Simulation summary

Crystal, Space group, Case, Method, Remark, Result
Ba2Mg2ScBi4, "C2/m, monoclinic", -, MACE-MPA-0 (machine-learned potential), -, V/N 33.5 Å³ per atom
K2PdNiH6, P-3m1, "(11-20) surface, 11.2 Å film", r2SCAN, -, density of states N(E) averaged over approximately E_F ± 0.2 eV 0.071 states/eV per atom
(100) In2W3O12 surface, "Pbcn, orthorhombic", 13.5 Å film, PBEsol, -, electron affinity 4.32 eV
W2S2SeTe, "Cm, monoclinic", -, MS-B86bl, doubtful, m_e* 0.50 m_e